DFT results

Q: What does DD-r2SCAN give for the Ga-Al pair (GaSi–AlSi) in diamond cubic silicon in Fd-3m, #227 (in its lowest form at each charge) (remark: the pair may not be bound)?
A: The trace of the relaxation volume tensor for q = -2, E_F at the VBM is 8.0 Å^3, the Ω_rel for q = -2 with E_F at the conduction-band minimum is 13.4 Å^3, the linear strain dependence of the formation energy under in-plane biaxial tension on (001), defect charge -2, Fermi level pinned at the valence band edge is -62 meV/%, the dE_f/dε for uniaxial stress ∥ [110] (ε > 0 in tension, q = -2, E_F = E_VBM, min. over orientations) is -30 meV/% and the upper limit over orientations of the formation energy vs. tensile strain slope, uniaxial stress along [110], charge -2, Fermi energy at the valence band edge is -29 meV/%.

Task: estimate the r2SCAN (VASP) result for C on Si's site at the intrinsic stacking fault on (111) in SiC in F-43m (charge 0).
Answer: V_rel (far from the fault) -9.6 Å^3

Task: estimate the DD-r2SCAN result for Zr on the Hf site (ZrHf) in monoclinic hafnia in P2_1/c, #14 (in its lowest form at each charge) (remark: not checked against measurements).
Answer: trace of the relaxation volume tensor for q = -1, E_F at the VBM 5.0 Å^3 and Ω_rel for q = -1 with E_F at the conduction-band minimum 3.7 Å^3